Calculated properties

2H-tungsten diselenide, H interstitial defect next to substitutional O on the Se site, 2H polytype, experimental lattice constants, charge state -1 by DFT (r2SCAN) → Bader charge of W (mean over 3 atoms 2.6 Å from the defect's centre) 1.14 e, Bader charge of Se (mean over 6 atoms 3.2 Å from the defect's centre) -0.58 e, Bader charge of Se (mean over 3 atoms 3.5 Å from the defect's centre) -0.57 e, Bader charge of Se (one atom 3.8 Å from the defect's centre) -0.53 e, Bader charge of W (one atom 4.2 Å from the defect's centre) 1.10 e, Bader charge of W (one atom 5.4 Å from the defect's centre) 1.09 e
α-cristobalite SiO2(101) with 4.9 Q³ silanols/nm², W atom (in C10H24N3W; bonded to 3 N, and to O of the surface) of the adsorbed product of the step O-H* + W(NtBu)2(NMe2)2 → O-W(NtBu)2(NMe2)* + HNMe2, θ = 0.61 nm⁻² by r2SCAN on r2SCAN+rVV10 geometries (remark: the product may have lower forms) → Bader charge of W (ground state) 2.50 e, Bader charge of W (with the core hole, counting its charge) 2.26 e, adsorbate's gain of Bader electrons with the core hole (which overstates the charge transfer) 0.20